- Si7Ge2Sn5 (space group R3m), -0.8% biaxial strain in the (10-10) plane: HSE06 calculated energy gap 0.33 eV
- YHfNO2 (space group I212121): HSE06 calculated energy gap 3.65 eV